Computed values

We ran DFT (r2SCAN) on rubidium potassium silver arsenide (RbK₂Ag₃As₂) [R3̄m] and found that its electronic dielectric permittivity εel (r2SCAN meta-GGA) is 7.30.
We ran DFT (r2SCAN) on elpasolite Cs₂NaYF₆ [Fm3̄m] and found that its electronic dielectric permittivity εel (r2SCAN meta-GGA) is 2.24.
When cesium silver mercury selenide (CsAgHgSe₂) [Cmme] is calculated with DFT (r2SCAN), the electronic dielectric permittivity εel (r2SCAN meta-GGA) is 6.80.
We ran DFT (r2SCAN) on copper molybdenum selenide (Cu₂MoSe₄) [P4̄2m] and found that its electronic dielectric permittivity εel (r2SCAN meta-GGA) is 7.40.